crystal, space group, system, functional, remark, result, experiment
LiY2CuSe4, #14, -, DFT (r2SCAN), -, theoretical least direct gap 1.86 eV, -
YBiSc2(BO3)4, R-3, -, DFT (r2SCAN), -, shear modulus 67 GPa; Young's modulus 176 GPa, -
Hf3O(0001) surface, #167, -, DFT (r2SCAN), -, surface energy 2.0 J/m2, -
LiNi8Ga3O16, Pm, -, DFT (r2SCAN), -, volume 10 Å³/atom, -
CsSc12Ga6Te12, #189, -, r²SCAN+rVV10, -, energy of formation -1.2 eV/atom, -
Sn3Ta7O20, #15, -, DFT (PBEsol), -, shear modulus 59 GPa; Young's modulus 153 GPa, -
Zn5BeGa2Al10O24, #5, carriers: electrons, hybrid DFT (HSE06), -, "electron mass in HSE06, in the lightest direction 0.38 mₑ; electron mass in HSE06, in the heaviest direction 0.47 mₑ; assured density-of-states mass of the electrons in HSE06 0.40 mₑ; complexity factor of the electrons in HSE06 1; assured complexity factor of the electrons in HSE06 1; least vertical distance from the electrons' band to the next, near its edge, in HSE06 1.49 eV", -
PtSb2(PO4)2(P2O7)2, R-3, -, r²SCAN+rVV10, -, density 4.16 g/cm³, -
Be8Hf9N18, Cm, -, DFT (r2SCAN), -, energy of formation -1.3 eV/atom, -
Y2ThNi2(0 0 1) surface, #12, no spin, DFT (r2SCAN), -, work function 3.3 eV, -
AgIn3Se5, #8, -, r²SCAN+rVV10, -, bulk modulus 36 GPa, -
CaCeAlGeO6, R3, -, r²SCAN+U, -, density 5.89 g/cm³; energy above competing phases 45 meV/atom, -
dilithium telluride (Li2Te), #62, -, r²SCAN+rVV10, -, theoretical least direct gap 3.17 eV, -
HfTi4N, #15, -, DFT (r2SCAN), -, energy of formation -0.7 eV/atom, -
TaNi5S2, #139, -, "a learned potential, on a structure that the potential relaxed and DFT didn't", -, "volume by a learned potential, on a structure that it relaxed and DFT didn't 13.95 Å³ per atom; formation energy by a learned potential, on a structure that it relaxed and DFT didn't -0.373 eV per atom; energy above rivals by a learned potential, on a structure that it relaxed and DFT didn't 110 meV per atom", -
BiIn2Te4, I4/m, (100) surface, RPBE, relaxed again to an a axis 9% longer than its try's, adsorption energy of O by RPBE 1.14 eV; adsorption energy of CO by RPBE -0.05 eV; adsorption energy of O less that of CO by RPBE 1.19 eV, -
Pt6In, #176, -, DFT (r2SCAN), -, density 19.14 g/cm³; cohesive energy 5.39 eV/atom; states at Fermi level 1.248 per eV per atom, -
Mo2O5, Pmmn, -, r²SCAN+U, -, theoretical least direct gap 1.52 eV, -
Cs3Bi2Cu3O6, #166, -, hybrid DFT (HSE06), -, theoretical least direct gap 2.78 eV; theoretical band gap with spin-orbit coupling 2.69 eV; density 5.36 g/cm³; energy above competing phases 86 meV/atom, -
ordered GaSb0.25As0.75, #215, -, hybrid DFT (HSE06), -, theoretical least direct gap 0.83 eV; theoretical band gap with spin-orbit coupling 0.67 eV, "GaSb0.25As0.75 (alloy, F-43m): band gap 1.08 eV (film, 300 K, photoemission)"
MgSi8As10, #12, -, r²SCAN+rVV10, -, energy of formation -0.1 eV/atom, -
SnTe, Pnma, -, r²SCAN+rVV10, -, theoretical band gap 0.3 eV, "SnTe (NaCl type, Fm-3m): band gap 0.18 eV (at L)"
BiCuMo3O12, #14, -, DFT (r2SCAN), -, energy of formation -1.7 eV/atom, -
YMnBi2, #129, "neutral point defect V(Mn), Mn-rich", DFT (r2SCAN), -, defect formation energy 0.1 eV, -
CsScIr5Ge2, #123, -, DFT (r2SCAN), -, mean surface energy of the equilibrium shape 0.70 J/m²; share of the equilibrium shape on its main form of face 65 %; flatness of the equilibrium shape 3.9; elongation of the equilibrium shape 1; sphericity of the equilibrium shape 0.69; formation energy of a 5 nm particle -0.273 eV per atom, -
BaWS4, #14, -, hybrid DFT (HSE06), -, theoretical least direct gap 2.62 eV, -
Cs2BaSiO4, #12, -, DFT (LDA), -, bulk modulus 51 GPa, -
zinc indium selenide (ZnIn2Se4), #227, -, hybrid DFT (HSE06), -, theoretical band gap 1.2 eV, "ZnIn2Se4 (defect chalcopyrite, I-4): band gap 1.82 eV (298 K)"
potassium gallium disulfide (KGaS2), #122, -, DFT (r2SCAN), -, energy of formation -1.2 eV/atom, -
AgAsSe2, #2, -, r²SCAN+rVV10, -, energy of formation -0.1 eV/atom, "AgAsSe2 (phase not stated): formation enthalpy -54.4 kJ/mol (298 K, EMF)"
YNi4As2(2 1 1) surface, #136, no spin, DFT (r2SCAN), -, surface energy 1.4 J/m2, -
sulfuric anhydride (SO3), #19, -, DFT (r2SCAN), -, density 2.38 g/cm³; energy above competing phases -185 meV/atom; cohesive energy 3.99 eV/atom, "SO3 (phase not stated): cohesive energy 1480.8 kJ/mol (298 K); SO3 (γ, Pna21): density 2.29 g/cm³"